bond-breaking step CH3OH* → CH2OH* + hydrogen adatom on iridium (111) with a preadsorbed CO density of 7.8 nm⁻², 1.03 nm² of surface per periodic cell; RPBE//rev-vdW-DF2 (remark: the layer rearranges into a higher form than its reference, and a lower one may exist; the reactant is unbound in this method, so this means little); forward barrier E_a,fwd, referenced to the adsorbed reactant 1.22 eV
bond-breaking step CH3CH2I* → CH3CHI* + hydrogen adatom on rhodium (111) with a preadsorbed CO density of 9.9 nm⁻², 1.01 nm² of surface per periodic cell; rev-vdW-DF2 (remark: this method missed its lab check on clean surfaces' barriers); forward barrier E_a,fwd, referenced to the adsorbed reactant 1.25 eV; transition-state energy relative to the gas-phase reactant 0.37 eV
TaBr* → Ta* + Br* on Al-terminated Al3Ta(110) with 9.3 C/nm² precoverage, 1.4 nm² of surface per periodic cell; RPBE//rev-vdW-DF2 (remark: the surface itself rearranges; an adsorbed state may be short-lived; the layer has a lower arrangement that the search missed; the search may have missed a lower arrangement of the layer; may include a further rebuilding of the surface); forward barrier E_a,fwd, referenced to the adsorbed reactant 1.34 eV
the reaction HCOOH* → CHOH* + O* on Ru(0001) precovered with 4.9 C2H5 per nm², 1.02 nm² cell; rev-vdW-DF2 (remark: this method missed its lab check on clean surfaces' barriers; the layer has a lower arrangement that the search missed; the barrier may be too high, as the path starts above the reactants' lowest state; the search may have missed a lower arrangement of the layer); forward barrier E_a,fwd, referenced to the adsorbed reactant 1.13 eV; transition-state energy relative to the gas-phase reactant 0.44 eV; ΔE_a,app (covered − clean), with gas-phase reference states 0.70 eV
dissociation step CO(a) → C(a) + O(a) on Mo(110) with a pre-existing adlayer of 6.2 I atoms per nm², 1.12 nm² of surface per periodic cell; optB88-vdW//rev-vdW-DF2 (remark: the same calculation in rev-vdW-DF2 missed its lab check on clean surfaces' barriers; the barrier may be too high, as the path starts above the reactants' lowest state); forward barrier E_a,fwd, referenced to the adsorbed reactant 1.31 eV; transition-state energy relative to the separately adsorbed products 2.56 eV; ΔE_a,app (covered − clean), with gas-phase reference states 0.68 eV
reaction Mo(C6H6)2* → Mo(cyclo[CCHCHCHCHCH])(C6H6)* + H* on Si-terminated tetragonal MoSi2(112) precovered with 3.6 N(CH3)2 per nm², 1.65 nm² of surface per periodic cell; optB88-vdW//rev-vdW-DF2 (remark: the same calculation in rev-vdW-DF2 missed its lab check on clean surfaces' barriers; the surface itself rearranges); forward barrier E_a,fwd, referenced to the adsorbed reactant 1.54 eV; transition-state energy relative to the gas-phase reactant 0.60 eV
elementary step Hf(CH3)* + * → Hf* + CH3* on HfN(100) (Hf/N termination); rev-vdW-DF2 (remark: this method missed its lab check); forward barrier E_a,fwd, referenced to the adsorbed reactant 1.11 eV
reaction Ni(CH2CHCH2)(Cp)* → Ni(CH2CHCH)(Cp)* + H* on Al-terminated Ni2Al3(10-11); r²SCAN+rVV10//rev-vdW-DF2 (remark: the same calculation in rev-vdW-DF2 missed its lab check; the barrier may be too low, as DFT didn't follow the whole path); forward barrier E_a,fwd, referenced to the adsorbed reactant 0.60 eV; transition-state energy relative to the gas-phase reactant -0.66 eV
reaction Ti(CH3)2(Cp)* → Ti(CH3)2* + (Cp)* on Si/Ti-terminated C54-TiSi2(131) (axes a < b < c); r²SCAN+rVV10//rev-vdW-DF2 (remark: the same calculation in rev-vdW-DF2 missed its lab check; a much lower path may exist; DFT didn't follow the whole path); forward barrier E_a,fwd, referenced to the adsorbed reactant 1.45 eV
reaction SiHCl3* → SiHCl2* + Cl* on Si-terminated CoSi2(111) precovered with 2.7 Me-amd per nm², 1.49 nm² cell, Me-amd: N,N'-dimethylacetamidinate; r²SCAN+rVV10//rev-vdW-DF2 (remark: the same calculation in rev-vdW-DF2 missed its lab check on clean surfaces' barriers; the layer has a lower arrangement that the search missed; the barrier may be too low, as DFT didn't follow the whole path); forward barrier E_a,fwd, referenced to the adsorbed reactant 1.03 eV; transition-state energy relative to the gas-phase reactant 0.59 eV
reaction NiCp(NO)* → Ni(cyclo[CCHCHCHCH])(NO)* + H* on Si-terminated NiSi2(111) precovered with 7.8 Cl per nm², 1.15 nm² of surface per periodic cell; rev-vdW-DF2 (remark: this method missed its lab check on clean surfaces' barriers; an adsorbed state may be short-lived; the surface itself rearranges; the layer rearranges into a higher form than its reference, and a lower one may exist); forward barrier E_a,fwd, referenced to the adsorbed reactant 2.28 eV
the reaction CH3NH2* → CH3* + NH2* on Si/Ti-terminated Ti5Si3(0001); RPBE//rev-vdW-DF2 (remark: the program warned about an electronic state); forward barrier E_a,fwd, referenced to the adsorbed reactant 1.60 eV; transition-state energy relative to the gas-phase reactant 0.75 eV